Sn2PtS5Se in P3m1 (+1% uniaxial strain along [0001]) was studied in HSE06@PBE, where its calculated band gap E_g equals 1.17 eV.
AlB3N4 in P-6m2, No. 187 (under 6 GPa) was studied in rev-vdW-DF2, where its volume per atom equals 9.5 Å^3/atom.